Calculated properties

compound	space group	case	method	remark	surface energy σ [J/m²]
YAgSn	P63mc	(0001) surface	r2SCAN+rVV10	-	1.43
Er4Zr3O12 (1-20) surface	P-1, No. 2	-	r2SCAN	-	1.15
KPd3Hg2	P6/mmm	(20-21) surface	r2SCAN	-	0.82
Y2PbO (211) surface	I-42d, No. 122	-	r2SCAN	-	0.70
MgCu3 (102) surface	Pmmn, No. 59	-	r2SCAN	-	1.36
rock-salt PbSe (311) surface	Fm-3m, No. 225	-	r2SCAN+rVV10	-	0.48
Be2GeSiP4 (110) surface	I-4, No. 82	-	r2SCAN+rVV10	-	1.32
double perovskite Ca2InTaO6 (010) surface	-	-	r2SCAN	-	1.41
spinel ZnGa2O4	Fd-3m	(310) surface	r2SCAN+U	may be polar	1.60
MnCu4In (20-21) surface	P63mc, No. 186	-	r2SCAN	-	1.49
BaTl8 (111) surface	I4/mmm, No. 139	-	r2SCAN+rVV10	-	0.55
Sr7Au5 (101) surface	C2/m, No. 12	-	r2SCAN	-	0.48
Pb4SnTe5 (10-14) surface	R-3m, No. 166	-	r2SCAN+rVV10	-	0.41
Sr2VCl6 (10-11) surface	P321, No. 150	-	r2SCAN	-	0.36
Hf3Ge (110) surface	P42/n, No. 86	-	r2SCAN	-	1.88
La3In4Ge (100) surface	I4/mcm, No. 140	-	r2SCAN+rVV10	-	1.06
Cs2PbBr6	Fm-3m	(111) surface	r2SCAN+rVV10	-	0.15
Cu3InO6 (10-11) surface	R-3, No. 148	-	r2SCAN	-	0.63
sulvanite Cu3VS4 (100) surface	-	-	r2SCAN	may be polar	0.72
TiO(SO4)	C2/c, No. 15	(011)-oriented surface	r2SCAN+rVV10	-	0.78
Ti3Rh2Cd3 (10-10) surface	P-62m, No. 189	-	r2SCAN	-	1.51
Sr2Pt3In4	P-62m	(10-10) surface	r2SCAN	-	0.88
Zr3NiN (130) surface	Cmcm, No. 63	spin polarisation off	r2SCAN	-	1.87
CaMg8Hg3Zn4S16	I-4m2	(100) surface	r2SCAN	-	0.54